crystal	symmetry	case	functional	remark	result
AlN	P63mc	(10-10) Holt-type IDB, after shear displacement parallel to the boundary plane, starting from the ideal structure	PBEsol on r2SCAN geometries	not checked against measurements	fault energy per unit area 5707 mJ/m²
monoclinic ZrO2	P21/c	Ba on Zr's site, charge -2	r2SCAN	such values missed their lab check; HSE06 may give another structure	O 1s binding energy shift relative to defect-free bulk in the initial-state approximation (single atom 3.5 Å from the defect centre) -0.21 eV; oxygen 1s initial-state core-level shift (CLS) in binding energy with respect to the pristine crystal, for the one atom with the lower value among 2 inequivalent types 3.6 Å from the center of the defect -0.26 eV; O 1s BE(defective) − BE(pristine), initial state only, single atom, higher-valued of 2 kinds of site at 3.6 Å from the defect centre -0.17 eV; O 1s binding energy shift relative to defect-free bulk in the initial-state approximation (single atom 4.7 Å from the defect centre) -0.75 eV
aqueous [AgCl3]²⁻ ion	-	trigonal planar, singlet	ωB97M-V/SMD//B3LYP-D4 with no outer waters	-	IAO partial charge of Ag 0.60 e; average IAO charge per Cl ligand -0.87 e
the reaction Ni(dmap)2(g) + 2 SiH4(g) → NiSi2(s) + CH3N(CH3)CH2C(CH3)O(g) + CH3CHCH2(g) + CH3NCH2(g) + 4 H2(g) + H2O(g)	-	dmap: 1-dimethylamino-2-propoxide	ωB97M-V with measured sublimation enthalpies and rev-vdW-DF2's formation energy of the solid	this method missed its lab check	ΔHr at 298 K -0.24 eV
H-covered Si(110) with one adatom bound to each topmost Si	-	etch step (*Si)(*SiH)SiCl2 + Cl2(g) → (*SiH)SiCl3 + *SiCl (Cl2 breaking the Si-Si back bond; once the site has reacted with 1 HCl), simulation box with 1.25 nm² in-plane area	r2SCAN+rVV10	so low a frequency is only rough	lower limit of the transition-state imaginary vibrational frequency 81 cm-1
CH2CCH* → CH2C* + CH* on Ir(111)	-	-	optB88-vdW//rev-vdW-DF2	not checked against measurements	ΔE_rxn (species adsorbed separately) -0.58 eV
interstitial C at the metastable form of the coincidence interface of IrAl(110) with O-terminated α-quartz SiO2(0001)	-	Γ = 1/1.27 atoms/nm², 10:6 interface supercell, twisted by 0°, SiO2 lattice strained 1.4% and -0.6%	r2SCAN	not checked against measurements; an idealized interface, with no sites tried inside the SiO2; the partner has distorted; the clean interface may be only metastable; the host has moments that may be an artifact; the conductor would break within itself first; the fracture surfaces are metastable; the bare oxygen-rich face may have a lower form	E_seg^FS, interstitial solute from bulk IrAl to the IrAl fracture surface (negative = bound) -5.06 eV
clean Cu(111) surface	-	reaction MoCl5 → MoCl4* + Cl* at a full inhibitor layer of pyridine (bound by pyridine → C5H4N* + ½ H2; 4.7 per nm²), 1.48 nm² of surface per supercell	rev-vdW-DF2//r2SCAN+rVV10	not checked against measurements; from a constrained structure, not a true saddle; the inhibitors move aside, over an unknown barrier; the top may be a constrained point on the way into the layer	energy of the transition state with respect to the separated reactants -0.48 eV; shift of the transition-state energy by the inhibitor, inhibited less uninhibited surface, each at its best site 1.91 eV
free pair of neutral nitrogen and zirconium atoms	-	lowest electronic state found, head-on collision, vs. center-of-mass energy	scalar-relativistic CCSD(T)	not checked against measurements	closest-approach distance at 1 eV 1.301 angstrom; closest-approach distance at 3 eV 1.262 angstrom; closest-approach distance at 10 eV 1.168 angstrom; closest-approach distance at 30 eV 1.024 angstrom; closest-approach distance at 300 eV 0.627 angstrom; closest-approach distance at 1000 eV 0.4159 angstrom
third transition state in the aqueous cleavage of the Si-O bond of SiF3-OSiF3 (a cluster model of SiO2) by water	-	3 further explicit waters, in pure water, associative path; at this point: Si-O breaks and H transfer	B3LYP-D4/C-PCM	-	Si(central)–O(leaving) bond length 2.235 angstrom; absolute value of the imaginary frequency 400 cm-1
scission of chemisorbed SiCl2F into adsorbed SiClF and adsorbed Cl on CsCl-type RuSi(110) with Ru/Si termination	-	-	r2SCAN+rVV10//rev-vdW-DF2	the same calculation in rev-vdW-DF2 missed its lab check; the saddle is mainly another motion than the bond's breaking	forward activation barrier from the adsorbed reactant 0.99 eV
amorphous In-Ga-Zn oxide (In:Ga:Zn = 10:1:1)	-	O atom (bonded to 3 In and 1 Zn at 2.03 to 2.17 Å), defect-free, quenched sample 3	r2SCAN with semicore states	such values missed their lab check; a learned potential made the glass	oxygen-17 quadrupolar coupling C_Q 2.92 MHz
SiCl4 adsorbate on an unpassivated Si0.5Ge0.5(100) substrate, p(2×2) buckled-dimer reconstruction	-	undissociated, 0.82 molecules/nm²	RPBE-D3//r2SCAN+rVV10	the same calculation in r2SCAN+rVV10 missed its lab check; one random arrangement of the alloy; at best metastable, as a reacted form is lower in r2SCAN+rVV10	binding energy to the surface (negative if bound) -0.43 eV
wurtzite Al0.75Sc0.25N with Y on 8.33% of the cation sites	-	(0001) film at -3% biaxial strain, one quasi-random Al32Sc12Y4N48 cell	r2SCAN+rVV10	not checked against measurements	longitudinal acoustic velocity along c (open circuit) 9.13 km s⁻¹
short-circuited Mo(110)/HfO2(001)/Mo(110) capacitor with a polar Pca2_1 film	-	8-cation-plane slab, molybdenum in the bcc structure strained in plane to fit the ferroelectric, abrupt interfaces, no domain walls, polarization taken relative to the cubic CaF2-type phase	LDA on r2SCAN+rVV10 geometries	the same calculation in r2SCAN+rVV10 missed its lab check; includes any change in the interface's bonding	n-type Schottky barrier for P away from the electrode relative to P toward it -0.21 eV
gas-phase fragmentation of Al(CF3)3 into separated Al(CF3)2⁺ (isomerized) and CF3⁻ ions by inelastic electron scattering	-	-	r2SCAN-D4//ωB97X-D3(BJ)	not checked against measurements	reaction threshold energy from thermochemistry at 0 K 6.65 eV